First-principles data

Task: estimate the HSE06 result for a Fe8Zn(100) slab [#139] (film 8.4 angstroms in thickness).
Answer: density of states within about 0.2 eV of the Fermi level 0.346 states/eV per atom, spin polarisation near the Fermi level -22.22 % and largest spin moment on one atom 3.286 μB

Q: What does GGA-PBEsol give for MnAu2Ga [Fm-3m]?
A: The density of states within about 0.2 eV of the Fermi level is 0.404 states/eV per atom, the mean Fermi velocity is 7.846 10⁵ m/s, the spin polarisation near the Fermi level is -20.88 %, the elastic constant C11 is 128.5 GPa, the elastic constant C12 is 134.3 GPa and the elastic constant C44 is 45.26 GPa.

Q: What does GGA-PBEsol give for an Al2Cu(010) slab [#11] (film 9.7 angstroms in thickness) (remark: doubtful)?
A: The density of states within about 0.2 eV of the Fermi level is 0.302 states/eV per atom.

Q: What does optB88-vdW give for a (100) film of HfGe2 (about 8 Å thick, with Pb for the outermost Ge)?
A: The density of states within about 0.2 eV of the Fermi level is 0.571 states/eV per atom.

Q: What does r²SCAN give for a Fe6ZrGe4(0001) slab [#166] (film 13.1 angstroms in thickness) (remark: not the ground state)?
A: The density of states within about 0.2 eV of the Fermi level is 0.442 states/eV per atom, the spin polarisation near the Fermi level is -17.28 % and the largest spin moment on one atom is 2.967 μB.

Task: estimate the GGA-PBEsol result for a Nb8W(110) slab [#139] (film 13.8 angstroms in thickness).
Answer: density of states within about 0.2 eV of the Fermi level 1.234 states/eV per atom

Task: estimate the MVS result for NbMo2 [#139].
Answer: density of states within about 0.2 eV of the Fermi level 0.434 states/eV per atom and mean Fermi velocity 8.035 10⁵ m/s

Task: estimate the PBEsol+SOC result for the (0001) surface of FeCu2Al4 [R-3m] (19.7 Å film).
Answer: density of states within about 0.2 eV of the Fermi level 0.448 states/eV per atom, largest spin moment on one atom 0.587 μB and largest orbital moment on one atom, in size 0.019 μB

Q: What does r²SCAN give for a (110)-oriented film of Cu4Al (parent-cubic {210} orientation, thickness of about 12 Å, with replacement of the outermost copper by nickel)?
A: The density of states within about 0.2 eV of the Fermi level is 0.410 states/eV per atom.

Task: estimate the HSE06 result for the (11-20) surface of Sr2LaRh [R3m] (10.4 Å film).
Answer: density of states within about 0.2 eV of the Fermi level 0.683 states/eV per atom

Q: What does SCAN+rVV10 give for Ti2Co [#140]?
A: The density of states within about 0.2 eV of the Fermi level is 1.158 states/eV per atom.

Q: What does HSE06 give for a (001)-oriented film of Au3In (around 10 angstroms thick, outermost indium swapped out for tin) (remark: doubtful)?
A: The density of states within about 0.2 eV of the Fermi level is 0.233 states/eV per atom.

Task: estimate the HSE06 result for a monoclinic NiTi(001) slab (film 18.6 angstroms in thickness).
Answer: density of states within about 0.2 eV of the Fermi level 0.337 states/eV per atom

Q: What does HSE06 give for a (001)-oriented film of TiPSe (with a thickness of about 12 Å, orientation given in the ordered crystal's own axes)?
A: The density of states within about 0.2 eV of the Fermi level is 0.293 states/eV per atom.

Q: What does GGA-PBEsol give for a CaY3(0001) slab [#194] (film 11.4 angstroms in thickness)?
A: The density of states within about 0.2 eV of the Fermi level is 2.609 states/eV per atom.

Q: What does GGA-PBEsol give for a LaAg2Al2(100) slab [#129] (film 6.6 angstroms in thickness)?
A: The density of states within about 0.2 eV of the Fermi level is 0.852 states/eV per atom.